First-principles data

Task: estimate the PBEsol+D3(BJ) result for H₂SeO₃ (P1).
Answer: harmonic mean of the directional hole effective masses 3.008 m_e

Q: What does DFT-PBEsol give for SiGe₃O₈ (C2) (under uniaxial strain of +1% in the [100] direction) (remark: doubtful)?
A: The harmonic mean of the directional hole effective masses is 2.772 m_e.

Task: estimate the DFT-PBEsol result for PbCdSSe (P3m1).
Answer: harmonic mean of the directional hole effective masses 0.656 m_e

Q: What does PBE+D3(BJ) give for K2Na2OBr2 (I4/mmm) (remark: doubtful)?
A: The harmonic mean of the directional hole effective masses is 1.504 m_e.